Computed values

r2SCAN+U+rVV10 run on O6Se2V in P4cc finished: E_form = -1.4 eV per atom
r2SCAN+rVV10 run on Zn3ZrS5 in P31m finished: density = 4.02 g/cm³, energy above the convex hull of competing phases = 67 meV per atom, cohesive energy per atom = 4.11 eV per atom
r²SCAN run on NaGaH4 in Cmcm finished: E_form = -0.2 eV per atom
r²SCAN run on CaCs4I6 in R-3c finished: magnetic moment = 0.0 μB/atom
derived from DFT (r2SCAN) run on F20In3N2O2Sc3 in P-1, start: r²SCAN finished: r²SCAN bandgap before the G₀W₀ correction = 2.98 eV
G0W0 from HSE06 with spin-orbit coupling run on In3GaSb4 in I-42m finished: signed inversion gap at the G0W0 level (negative when bands are inverted) = 0.20 eV, classification margin from one-shot GW = 0.20 eV, lasting inversion energy E_inv at the G_0W_0 level = 0.20 eV
r²SCAN run on MgInSiN3 in Pna21 finished: volume = 12 Å^3/atom
r2SCAN+U run on BaFe3KO6 in P21 finished: volume = 16 Å^3/atom
r²SCAN run on BTa3 in Cmcm finished: magnetic moment = 0.0 μB/atom
r2SCAN+rVV10 run on YGaTiS5 in P-1, no spin finished: E_form = -1.5 eV per atom
HSE06 run on Cd2Na4S8SiSn in P1 finished: calculated band gap = 3.4 eV
r²SCAN run on BaO5SnZr in Cm finished: calculated band gap = 1.5 eV
r2SCAN+rVV10 run on Hf3MoAs6 in P-31m (remark: the magnetic order is undecided) finished: largest local moment = 0.50 Bohr magnetons, volume magnetization μ_0M = 0.00 T, absolute DOS spin polarization at E_F = 0.00 %, FM stabilisation energy against the most favourable competing order = -3 meV per magnetic atom
r²SCAN run on B4C3V3W2 in P-6m2 finished: modulus of rigidity = 271 GPa, Young's modulus of elasticity = 639 GPa
r2SCAN+rVV10 run on AsCdGaO in P2 finished: magnetic moment = 0.0 μB/atom
r²SCAN run on H11N30ReSi18 in P1 finished: compression modulus = 103 GPa